DFT results

PBE0-D3(BJ)/SMD//B3LYP-D4 predicts that the aqueous cleavage of the In-N bond of InCl2(H2O)-NH2 (a cluster model of InN) by HCl (3 further explicit waters, etchant at 1 mol/L, its parts already together, a path on which the metal first binds the new group) (remark: this method missed its lab check; includes the metal's uptake of water; the metal may hold too few waters) has a reactant-complex free energy at 25 °C, referenced to the free reactants of -46.1 kJ/mol, a Gibbs energy of activation Δ‡G for TS1 measured from the isolated reactants (formation of the In-Cl bond, 25 °C) of -24.5 kJ/mol, a free energy at 25 °C of the intermediate with the bond unbroken and a new non-aqua ligand on the metal centre, relative to the isolated reactants of -53.2 kJ/mol, a Gibbs free energy of TS2 (In–N bond cleavage) relative to the separated reactants at 25 °C of -5.5 kJ/mol and a G(product complex) − G(separated reactants) at 25 °C of -41.4 kJ/mol.
transition-state theory on r²SCAN+rVV10 gives the reaction MoOCl4 → MoOCl3* + Cl* at a full inhibitor layer of acetylacetone (enol) (bound by Hacac → C5H7O2* + ½ H2; 2.7 per nm²), less one molecule per cell, on W (110), bare (10 Pa gas pressure, 1.48 nm² cell) (remark: not checked against measurements; other bonds change too; the product can fall back, so it assumes a further step that takes 1 s; with estimated vibrations) a log10(net TOF / s⁻¹) at 250 °C, without competing reactions of 1.6, a log10(net TOF / s⁻¹) at 400 °C, without competing reactions of 1.2 and a log10(net TOF / s⁻¹) at 550 °C, without competing reactions of 1.0.